r²SCAN predicts that monoclinic Mg6S5 (space group C2/m) has a hole effective mass (harmonic mean over directions) of 0.639 m_0.